Relaxed structures from a DFT study of an O vacancy near the interface of Al2O3 on Ga-terminated GaAs(001)

They can include metastable forms and reference structures, such as a clean host or a free molecule. Learned potentials proposed many of the starting structures, and made any amorphous part.

A periodic cell (Al112As96Ga112H4O189, charge +1, net moment 1 μB), relaxed in HSE06:
513
Lattice="11.3358 11.3358 0 -11.3358 11.3358 0 -0.0466 0.1965 31.2178" pbc="T T T"
Ga 8.703 8.724 0.15
Ga -2.628 8.519 0.194
O 1.851 15.482 0.168
O 1.767 4.065 0.252
Ga 5.643 5.791 0.278
Ga 2.603 8.801 0.261
Ga -8.705 8.904 0.268
Ga 0.146 11.236 0.33
Ga -11.139 11.272 0.314
Ga 8.209 14.05 0.26
Ga -5.915 11.913 0.414
Ga 5.823 16.75 0.357
Ga 5.282 11.796 0.478
Ga -3.177 14.493 0.511
Ga 2.88 14.243 0.945
Ga -8.368 14.254 0.939
As -1.47 4.247 1.391
As 1.348 18.495 1.415
As 1.304 7.121 1.497
As -4.248 7.182 1.512
As 7.097 7.381 1.529
As -1.418 15.818 1.505
As -1.436 10.002 1.709
As -7.116 10.136 1.67
As 4.111 10.074 1.719
As 9.954 10.071 1.723
As -9.901 12.681 1.88
As 1.345 12.696 1.904
As 6.992 12.774 1.869
As -4.303 12.897 1.875
As 4.419 4.467 1.977
As 4.392 15.728 1.991
Ga -2.823 5.686 2.941
Ga -0.05 2.943 2.99
Ga -5.669 8.605 2.992
Ga 5.64 8.67 3.043
Ga -0.072 14.322 3.036
Ga -2.858 17.211 2.98
Ga 2.749 17.186 3.037
Ga 0.032 19.892 3.029
Ga 2.732 5.817 3.068
Ga -0.011 8.512 3.054
Ga -2.833 11.389 3.158
Ga 8.493 11.375 3.197
Ga -8.487 11.378 3.296
Ga 2.794 11.373 3.299
Ga -5.638 14.329 3.372
Ga 5.741 14.26 3.354
As -1.459 7.111 4.448
As -1.443 1.557 4.501
As 1.347 4.346 4.47
As -7.131 7.245 4.453
As 4.193 7.244 4.465
As -4.297 9.983 4.507
As -1.468 12.909 4.505
As 1.369 15.718 4.465
As -1.419 18.528 4.477
As -4.168 4.406 4.58
As 1.34 9.928 4.574
As 7.037 9.995 4.566
As 4.223 12.84 4.634
As -7.098 12.851 4.648
As -4.165 15.802 4.571
As 1.389 21.269 4.567
Ga -0.032 0.1 5.91
Ga -0.046 5.744 5.924
Ga -5.707 5.804 5.892
Ga 5.618 5.825 5.903
Ga -2.863 8.542 5.899
Ga 8.485 8.574 5.941
Ga -0.051 11.439 5.912
Ga -0.034 17.108 5.928
Ga -2.819 2.937 5.988
Ga 2.757 2.958 5.96
Ga -8.511 8.583 5.986
Ga 2.808 8.584 5.978
Ga -5.673 11.411 5.997
Ga 5.652 11.425 6.016
Ga -2.84 14.307 5.978
Ga 2.769 14.299 5.951
As 4.218 4.381 7.326
As -1.464 10.004 7.313
As 9.894 10.021 7.337
As 4.221 15.717 7.327
As 1.365 1.502 7.364
As -1.431 4.35 7.393
As -4.302 7.182 7.354
As 1.371 7.164 7.356
As 7.041 7.187 7.365
As -7.112 10.008 7.392
As 4.209 10.009 7.391
As 1.36 12.846 7.35
As -4.265 12.871 7.368
As 7.071 12.871 7.384
As -1.425 15.698 7.382
As 1.386 18.507 7.369
Ga -0.047 2.911 8.799
Ga -2.889 5.751 8.781
Ga 2.805 5.772 8.77
Ga -5.699 8.595 8.803
Ga -0.041 8.608 8.766
Ga 5.632 8.602 8.8
Ga -8.545 11.426 8.795
Ga -2.852 11.424 8.756
Ga 2.783 11.43 8.789
Ga 8.487 11.429 8.771
Ga -5.722 14.284 8.766
Ga -0.047 14.252 8.79
Ga 5.619 14.288 8.774
Ga -2.886 17.09 8.783
Ga 2.813 17.106 8.778
Ga -0.032 19.948 8.782
As 1.386 4.343 10.155
As -7.136 7.198 10.215
As -1.48 7.196 10.173
As 4.194 7.2 10.208
As -9.955 10.012 10.233
As -4.268 10.03 10.175
As 1.371 10.011 10.22
As 7.065 10.029 10.178
As -1.461 12.823 10.207
As 9.874 12.827 10.222
As -7.122 12.851 10.185
As 4.21 12.851 10.182
As -4.304 15.677 10.213
As 1.387 15.676 10.155
As 7.03 15.683 10.22
As -1.476 18.53 10.177
Ga -0.03 5.774 11.543
Ga -0.029 17.104 11.546
Ga 2.762 2.92 11.577
Ga -5.714 5.795 11.628
Ga 5.618 5.795 11.618
Ga -2.886 8.61 11.613
Ga 8.447 8.607 11.613
Ga -5.683 11.432 11.593
Ga 5.648 11.432 11.594
Ga -2.919 14.204 11.626
Ga 8.415 14.21 11.634
Ga 2.762 14.253 11.579
Ga -0.035 0.099 11.66
Ga 2.784 8.597 11.676
Ga -0.035 11.434 11.653
Ga 2.789 19.93 11.684
As -1.432 4.326 12.922
As -1.432 15.653 12.922
As 4.153 4.357 12.954
As 1.335 7.134 13.047
As -4.339 7.262 13.049
As 6.991 7.259 13.045
As -7.068 10.042 13.036
As 4.26 10.042 13.038
As 4.155 15.688 12.957
As 1.337 18.463 13.046
As 1.385 1.539 13.057
As -1.448 9.983 13.052
As -4.333 12.804 13.103
As 6.998 12.805 13.103
As 1.384 12.871 13.058
As -1.452 21.315 13.053
Ga -2.848 17.095 14.243
Ga -2.841 5.766 14.251
Ga -0.059 2.992 14.438
Ga -8.448 11.493 14.435
Ga 2.886 11.493 14.444
Ga -5.85 14.289 14.401
Ga -0.059 14.32 14.442
Ga 5.487 14.286 14.409
Ga 2.781 17.041 14.45
Ga 2.779 5.709 14.451
Ga -0.025 8.588 14.498
Ga -2.893 11.321 14.494
Ga 8.436 11.32 14.491
Ga -0.027 19.917 14.491
Ga -5.779 8.622 14.589
Ga 5.548 8.618 14.59
As -4.347 4.449 15.581
As -4.355 15.786 15.582
As -1.497 7.056 15.834
As -9.753 9.952 15.772
As 1.577 9.96 15.789
As -1.469 12.835 15.809
As 9.867 12.835 15.794
As -1.5 18.381 15.824
As 3.997 7.214 15.895
As 4.007 18.547 15.884
As 1.352 4.324 15.958
As -7.227 12.988 15.984
As 4.111 12.985 15.997
As 1.363 15.648 15.957
As -4.242 9.957 16.081
As 7.085 9.958 16.081
Ga -3.134 14.229 16.899
Ga 8.211 14.226 16.896
Ga -5.72 5.831 17.041
Ga 5.61 5.834 17.046
Ga -11.119 11.521 16.953
Ga 0.216 11.527 16.984
Ga -5.529 11.732 17.209
Ga 5.805 11.731 17.232
Ga 0.153 5.986 17.337
Ga 0.152 17.302 17.323
Ga -3.142 19.361 17.336
Ga -3.135 8.028 17.354
Ga 2.365 2.717 17.593
Ga 2.373 14.051 17.608
Ga 2.625 8.587 17.697
Ga 2.633 19.903 17.675
O 0.888 7.69 17.928
O -4.366 13.119 17.896
O 6.986 13.109 17.893
O 0.893 19.005 17.901
O -4.675 7.164 17.96
O 6.652 7.173 17.958
H 5.011 16.106 18.041
H -6.317 16.112 18.063
O -10.057 12.562 18.17
O 1.284 12.569 18.194
O -0.179 10.416 18.448
O -0.181 21.736 18.41
O -2.646 3.686 18.467
O -2.659 15.029 18.469
O -7.038 8.366 18.646
O 4.286 8.374 18.666
O -6.547 11.197 18.668
O 4.784 11.219 18.702
Al -0.244 8.712 18.839
Al -0.244 20.031 18.797
O -0.102 5.088 18.933
O -1.923 8.022 18.879
O -0.099 16.399 18.919
O -1.922 19.343 18.853
O 2.811 3.878 18.985
O 2.815 15.207 19.01
O -9.032 9.967 19.198
O 2.31 9.985 19.219
Al -5.532 7.606 19.544
Al 5.806 7.612 19.547
Al -10.238 11.275 19.525
Al -3.814 13.778 19.504
Al 7.531 13.771 19.5
Al 1.107 11.289 19.56
Al -1.33 3.88 19.69
Al -1.328 15.202 19.683
Al -7.334 9.728 19.772
Al 4.009 9.745 19.792
Al 1.356 4.755 20.128
Al -6.137 12.099 20.078
Al 5.199 12.115 20.118
O -4.976 15.117 20.103
O 6.367 15.105 20.085
Al -6.976 15.367 20.064
Al 4.368 15.367 20.09
Al 1.363 16.073 20.12
O 4.918 17.375 20.238
O 0.316 3.176 20.35
O 4.909 6.072 20.254
O 1.849 6.601 20.301
O -4.433 12.074 20.317
O 6.908 12.078 20.323
O -2.226 13.632 20.308
O 9.108 13.645 20.326
O 1.876 17.916 20.274
O -4.007 6.906 20.41
O -5.277 9.289 20.448
O 6.041 9.295 20.449
O 0.318 14.494 20.355
O -4.004 18.232 20.404
Al -2.472 7.693 20.593
O -0.038 8.606 20.619
Al -2.469 19.019 20.565
O -0.033 19.925 20.575
O -7.009 13.538 20.658
O 4.336 13.552 20.704
Al -4.129 5.195 20.808
O -0.454 11.275 20.805
O 10.866 11.266 20.759
Al -4.122 16.528 20.835
O -2.312 4.918 20.871
O -2.311 16.231 20.873
Al 3.441 6.713 21.028
O -9.519 12.206 20.971
O 1.838 12.214 21.009
Al 3.454 18.008 21.038
O -2.612 9.367 21.139
O 8.712 9.357 21.103
O -7.077 10.992 21.148
O 3.051 4.641 21.243
O -7.518 8.423 21.155
O 3.785 8.462 21.181
Al -4.024 10.488 21.194
Al 7.306 10.488 21.204
O 4.27 11.009 21.198
Al 9.709 12.443 21.345
O 3.067 15.977 21.281
Al 0.544 7.075 21.433
Al -1.625 12.454 21.354
Al 0.57 18.403 21.392
Al -0.947 9.803 21.637
O 0.293 16.628 21.634
Al -0.955 21.122 21.572
Al 0.867 2.193 21.652
O 0.287 5.294 21.672
Al 0.868 13.529 21.673
Al -7.982 12.479 21.762
Al 3.367 12.507 21.825
O -1.459 18.472 22.031
O -1.468 7.144 22.065
Al -6.334 9.252 22.231
O -2.799 11.577 22.23
O 8.546 11.559 22.227
Al 4.976 9.293 22.251
Al -1.367 5.272 22.401
Al -1.353 16.604 22.381
O -4.6 5.19 22.527
O -0.592 1.823 22.609
O -0.608 13.188 22.62
O -4.562 16.571 22.57
O 2.135 2.724 22.797
O -4.891 10.323 22.836
O 6.441 10.325 22.845
O 2.131 14.066 22.827
O 3.512 6.55 22.9
O 3.532 17.872 22.916
Al 2.949 4.456 22.985
O 1.015 7.701 23.041
O -5.317 7.866 23.042
O 5.99 7.885 23.034
Al 2.955 15.798 23.034
O 1.047 19.018 23.001
O -4.692 13.502 23.221
O -2.331 3.851 23.316
Al -5.964 6.171 23.316
Al 5.361 6.203 23.295
O 6.651 13.426 23.262
O -0.612 20.997 23.311
O -0.63 9.71 23.393
O -7.4 12.146 23.397
O -2.33 15.215 23.35
O 3.938 12.175 23.474
Al 7.215 15.113 23.502
O -6.715 15.722 23.534
O -7.64 9.384 23.589
O 3.662 9.405 23.622
Al -4.11 15.161 23.562
O 4.605 15.687 23.616
Al -3.737 11.671 23.725
Al 7.636 11.677 23.749
Al 2.626 7.903 23.773
Al -0.701 18.962 23.789
Al 2.634 19.235 23.785
Al -0.721 7.646 23.857
Al -1.515 2.443 23.985
O -0.733 5.842 24.042
Al -1.525 13.799 23.998
O -0.681 17.17 23.991
Al -4.243 8.878 24.096
Al 7.108 8.856 24.077
Al -6.076 12.987 24.146
O -9.869 11.988 24.247
O 1.429 12.014 24.298
Al 5.312 12.926 24.267
Al -8.285 10.871 24.435
O 2.019 4.43 24.513
Al 3.022 10.889 24.48
Al 0.359 21.975 24.454
Al 1.52 2.539 24.587
O -3.152 10.212 24.605
O 8.207 10.184 24.567
Al 0.31 10.679 24.585
Al 1.513 13.88 24.612
O 2 15.764 24.567
O -2.587 19.146 24.648
O -2.58 7.835 24.707
O 8.737 12.724 24.832
O -2.653 12.758 24.823
O -0.19 3.076 24.925
O -0.195 14.402 24.951
O 1.734 20.998 25.023
O -6.042 6.251 25.071
O 5.27 6.256 25.064
O 1.713 9.73 25.11
O -5.042 11.885 25.123
O 6.399 11.814 25.21
O 6.808 15.52 25.154
O -4.557 15.486 25.262
Al -6.373 15.757 25.3
Al -0.437 16.135 25.346
Al -0.485 4.782 25.38
O -6.792 13.981 25.37
Al 5.002 15.759 25.389
O 2.316 7.183 25.466
O 4.673 13.957 25.511
O 2.312 18.497 25.482
O -0.353 19.484 25.548
Al -1.885 20.708 25.475
O -0.339 8.19 25.606
O -5.278 8.946 25.618
O 6.088 8.917 25.621
Al -1.92 9.407 25.56
O -0.755 22.096 25.797
Al 2.214 5.45 25.942
O -7.406 11.349 25.927
O 3.975 11.366 25.944
O -0.828 10.827 25.951
Al 2.243 16.77 26.029
O -1.922 16.48 26.241
Al 1.284 19.763 26.214
O 1.989 2.275 26.339
O -1.946 5.092 26.33
Al -5.452 7.306 26.305
Al 5.857 7.291 26.337
Al 1.32 8.448 26.258
Al -3.754 12.554 26.257
Al -5.778 10.522 26.395
Al 5.631 10.491 26.359
Al 7.766 12.472 26.406
O 2.025 13.596 26.368
Al -2.354 7.073 26.502
Al -2.359 18.42 26.452
O 3.736 4.834 26.576
Al -7.65 13.04 26.559
Al 3.705 13.038 26.596
O 3.753 16.147 26.642
Al -3.729 4.546 26.703
O 0.632 5.206 26.705
O 0.617 16.538 26.73
O -3.981 6.477 26.805
Al -3.663 15.945 26.801
O -3.989 17.81 26.766
O 7.911 14.095 27.041
O -2.458 8.864 27.148
O -3.44 14.031 27.119
O -2.48 20.233 27.072
O -4.404 11.263 27.352
Al 10.511 11.077 27.518
O -6.68 7.16 27.557
O 6.655 11.465 27.607
O 4.694 7.131 27.686
Al -0.832 11.068 27.725
Al 0.886 2.277 27.777
O 2.105 8.941 27.79
O -6.529 9.756 27.848
O 4.833 9.782 27.844
O 9.05 11.999 27.781
Al 0.89 13.58 27.78
O 6.051 15.838 27.793
O 2.044 20.269 27.775
O -1.351 18.265 27.937
O -0.651 3.134 27.989
O -1.361 6.85 27.986
O -10.66 11.87 27.988
O -0.644 14.397 27.975
Al -0.925 16.517 28.031
Al -0.906 5.114 28.093
Al 4.452 5.377 28.117
O 0.717 11.842 28.078
O -6.941 13.254 28.076
O -5.274 15.929 28.126
O 4.365 12.988 28.205
Al 4.503 16.821 28.236
Al -7.648 8.398 28.257
Al -2.32 2.632 28.417
Al 3.772 8.478 28.416
O -2.22 11.968 28.391
Al -2.267 13.864 28.464
O -2.655 15.915 28.516
O -0.341 21.034 28.483
O -0.314 9.632 28.574
O -2.707 4.483 28.743
Al 4.857 11.282 28.747
Al -1.689 19.871 28.726
Al -1.636 8.43 28.797
Al 1.459 10.303 28.942
Al -9.965 10.377 28.892
Al -3.734 10.967 28.971
O 2.94 16.92 28.992
O 1.902 2.802 29.111
O 1.927 14.197 29.074
O 3.193 5.272 29.227
Al 7.696 11.441 29.203
Al -4.388 4.818 29.285
O 3.053 11.262 29.281
O -8.359 11.356 29.27
Al -6.824 10.475 29.405
Al -8.003 13.109 29.393
Al -4.139 15.506 29.379
Al 3.159 13.025 29.52
O 0.179 5.301 29.551
O 0.08 16.653 29.551
O -2.986 9.515 29.685
O 8.43 9.835 29.694
Al 1.731 15.951 29.715
Al 1.776 4.508 29.793
O -5.716 5.932 29.756
O 8.314 13.157 29.873
O -3.308 13.959 29.937
O -7.579 8.905 29.97
O -5.309 11.209 30.002
O 3.54 8.445 30.091
O 6.02 11.433 30.074
H -0.484 0.951 30.37
O -1.533 19.075 30.435
O -1.463 7.609 30.5
H -0.57 12.318 30.45
O 1.217 10.141 30.727
O 1.211 21.445 30.676
O 6.949 15.534 30.923
O -7.262 13.339 30.971
O 3.955 13.299 31.039
O -4.426 16.004 31.004
Ga -0.446 17.641 31.077
Ga -0.372 6.165 31.154
